{"formula": "Zn16PbGe15Sb32", "sg": "P-4, tetragonal", "xc": "HSEsol", "enthalpy of formation [eV per atom]": 0.0}
{"formula": "KU2N2Te2", "sg": "I4/mmm, tetragonal", "xc": "r2SCAN meta-GGA", "enthalpy of formation [eV per atom]": -1.6}
{"formula": "SrNd2Os3Si9", "sg": "Fmm2", "case": "(313) surface", "xc": "r2SCAN meta-GGA", "surface energy per unit area [J/m²]": 1.4}
{"formula": "BaSrSc6Ti2Os6Sb2", "sg": "P4/nmm, tetragonal", "xc": "r2SCAN meta-GGA", "enthalpy of formation [eV per atom]": -0.7}
{"formula": "TiMoAl2Si2", "sg": "C2", "xc": "r2SCAN meta-GGA", "enthalpy of formation [eV per atom]": -0.4}
{"formula": "Mn13Pt6Sb13", "sg": "R3, rhombohedral", "xc": "r2SCAN meta-GGA", "largest atom-resolved magnetic moment [μB]": 4.17, "magnetic polarization J [T]": 0.90, "magnitude of the spin polarization at the Fermi level [%]": 51, "ferromagnetic stabilization energy relative to the lowest competing magnetic order [meV per magnetic atom]": 31}
{"formula": "Mg3Zr12O2", "sg": "P-3c1, trigonal", "xc": "r2SCAN meta-GGA", "calculated density [g/cm^3]": 5.58, "energy of cohesion [eV per atom]": 5.30, "DOS at the Fermi level [per eV per atom]": 0.80}
{"formula": "MgAl2GeN4", "sg": "Pc", "xc": "G0W0@r2SCAN (with r2SCAN's spin-orbit coupling added)", "computed direct bandgap Eg,dir (G0W0 with SOC) [eV]": 5.20, "computed offset of the smallest direct gap above the band gap in G0W0 with SOC [eV]": 0.00}
{"formula": "chromium dioxide", "sg": "Pa-3, cubic", "case": "(111) surface plane, slab: large", "xc": "RPBE", "OH adsorption energy (RPBE) [eV]": 1.20, "OOH adsorption energy (RPBE) [eV]": 4.22, "OH adsorption energy minus OOH adsorption energy using the RPBE functional [eV]": -3.01}
{"formula": "Y3InSe5", "sg": "P21/m, monoclinic", "xc": "r2SCAN+rVV10", "magnetization M [μB per atom]": 0.0}
{"formula": "strontium zinc oxide", "sg": "Pnma, orthorhombic", "case": "(102) surface plane", "xc": "r2SCAN meta-GGA", "surface energy per unit area [J/m²]": 1.2}
{"formula": "CaScHf3N5", "sg": "C2/m, monoclinic", "xc": "r2SCAN meta-GGA", "ΔE vs. competing phases [meV atom⁻¹]": 25, "DOS at the Fermi level [per eV per atom]": 0.19}
{"formula": "V12Re3Tc", "sg": "Cmmm, orthorhombic", "xc": "r2SCAN meta-GGA", "average volume per atom [Å^3/atom]": 13}
{"formula": "Ce4AlSi3O16", "sg": "P-4m2, tetragonal", "xc": "r2SCAN meta-GGA", "calculated density [g/cm^3]": 4.99, "ΔE vs. competing phases [meV atom⁻¹]": 102, "energy of cohesion [eV per atom]": 6.53, "DOS at the Fermi level [per eV per atom]": 0.30}
{"formula": "CuAlSiTe4", "sg": "I-4, tetragonal", "xc": "r2SCAN+rVV10", "enthalpy of formation [eV per atom]": -0.2}
{"formula": "Ni(BF4)F", "sg": "C2/c, monoclinic", "case": "(100) surface plane", "xc": "r2SCAN+U+rVV10", "surface energy per unit area [J/m²]": 0.4}
{"formula": "Ca4NiFeMo2O12", "sg": "P-1, triclinic", "xc": "r2SCAN+U", "G [GPa]": 70, "Young's modulus [GPa]": 182}
{"formula": "NiPtZn2", "sg": "P4/mmm, tetragonal", "case": "(102) surface plane, NSP calculation", "xc": "r2SCAN meta-GGA", "WF [eV]": 5.0}
{"formula": "NdTa3O9", "sg": "Pmc21, orthorhombic", "xc": "r2SCAN meta-GGA", "enthalpy of formation [eV per atom]": -3.3}
{"formula": "ScHf3Ti5", "sg": "P-62m, hexagonal", "case": "(10-10) surface plane", "xc": "r2SCAN meta-GGA", "remark": "on the HfTi2 side of (10−10), next to Ti", "ΔE‡_diss from CH4(g) (r²SCAN) [eV]": 0.25, "CH4 dissociation TS energy (r2SCAN) [eV]": 0.25, "E_ads(dissociated CH4, adjacent fragments, r2SCAN) [eV]": -1.06}
{"formula": "KB4CN3", "sg": "Pmm2, orthorhombic", "xc": "r2SCAN meta-GGA", "G [GPa]": 59, "Young's modulus [GPa]": 146}
{"formula": "MoTeSe", "sg": "R3m, rhombohedral", "xc": "rev-vdW-DF2", "calculated density [g/cm^3]": 7.36, "ΔE vs. competing phases [meV atom⁻¹]": 23}
{"formula": "Cs2(SH)(SeH)", "sg": "Pm, monoclinic", "xc": "r2SCAN+rVV10", "magnetization M [μB per atom]": 0.0}
{"formula": "PbIn2Te4", "sg": "R-3m, rhombohedral", "xc": "HSE06+D3", "magnetization M [μB per atom]": 0.0}